DFT results

| Crystal | Space group | Case | Method | Remark | Result |
|---|---|---|---|---|---|
| Ag5Au3Si2 | Pmma | - | r2SCAN meta-GGA | - | energy relative to competing phases 25 meV per atom; DOS at EF 0.23 per eV per atom |
| Tl2Sn2TaO5 | Pc | - | r2SCAN meta-GGA | - | formation energy per atom -1.77 eV atom⁻¹ |
| Mg2Zn2SiN4 | P-1 | - | r²SCAN+rVV10 | - | V/N 11.1 A^3/atom |
| LaZr3N5 | Cm | - | r2SCAN meta-GGA | - | theoretical minimum direct band gap 1.08 eV |
| WSe3 (tungsten triselenide) | P21 | treated as non-magnetic | r²SCAN+rVV10 | - | mass per unit volume 7.45 g cm⁻³; atomization energy per atom 4.57 eV atom⁻¹ |
| CuSc2O4 | P21/c | - | r2SCAN meta-GGA | - | highest magnetic moment on any atom 0.63 μ_B |
| MnNi3 | P63/mmc | - | DFT (PBEsol) | - | elastic shear modulus 97 GPa; modulus of elasticity 250 GPa |
| Ga2AlAs3 | Imm2 | light: lamp, lifetime: 1, gap: HSE06, bands: semilocal | HSE06, with r²SCAN's spin-orbit correction | - | theoretical energy gap of the cell's light-absorbing material 1.72 eV |
| CuO2 | C2/c | - | r²SCAN+U | - | largest altermagnetic splitting between spin-up and spin-down bands 1.01 eV; avg. altermagnetic splitting ΔE_avg 0.243 eV; energy by which the lowest altermagnetic ordering is favored over its best non-AM competitor 12.0 meV per magnetic atom |
| Co6Pd3Se8 | R-3m | double counting: fixed, bands: r2scan, kelvin: 600 | r²SCAN+DMFT at 600 K with a fixed double counting | - | percentage of magnetic-ion-derived states at the poorer edge of the DMFT gap Eg, reported as 0 if Eg is zero or set by a wide band 0.00 % |
| PbAu2O5 | C2/c | - | r²SCAN+rVV10 | - | formation energy per atom -0.39 eV atom⁻¹ |
| Mg2CrAu | P4/mmm | - | r2SCAN meta-GGA | - | mass per unit volume 6.96 g cm⁻³; energy relative to competing phases 148 meV per atom; atomization energy per atom 2.82 eV atom⁻¹; DOS at EF 0.35 per eV per atom |
| AgInPo2 | I-42d | - | r²SCAN+rVV10 | - | magnetic moment per atom 0.00 μB/atom |
| NaCr5C9Se8 | C2/m | - | DFT-LDA | - | magnetic moment per atom 0.00 μB/atom |
| Sr3Au2O4 | P21/c | - | r2SCAN meta-GGA | - | V/N 18.3 A^3/atom |
| Ti2GeO2 | P1 | - | r2SCAN meta-GGA | the magnetic order is undecided | magnetic moment per atom 0.01 μB/atom |